First-principles data

crystal & symmetry & case & theory & remark & surface formation energy [J/m^2] \\
\hline
Sr6Sb3O2 & I4/mmm & (101) surface, 9.7 Å film & AM05 & doubtful: it includes the strain energy of another functional's geometry & 0.57 \\
AgAu$_8$ & I4/mmm & (110) face, film thickness 6.1 Å & WC & doubtful: it includes the strain energy of another functional's geometry & 1.16 \\
Sc5CoAg4 & P4/mmm & (110) surface, 9.2 Å film & MACE-MPA-0 (machine-learned potential) & - & 1.07 \\
Sc2N & R-3m & (11-20) surface, 9.6 Å film & SevenNet-0 (machine-learned potential) & - & 1.49 \\
MgSn2As2 & R-3m & (11-20) surface, 8.1 Å film & PBEsol & - & 0.59 \\
Au$_2$Mg$_3$Pt & P4/mmm & (101) face, film thickness 9.1 Å & HSE06 & doubtful: it includes the strain energy of another functional's geometry & 1.22 \\
RuRh4Al5 & P4/mmm & (101) surface, 5.8 Å film & PBEsol & - & 2.92 \\
Fe4Co & Fmmm & (010) surface, 7.9 Å film & MACE-MPA-0 (machine-learned potential) & - & 2.42 \\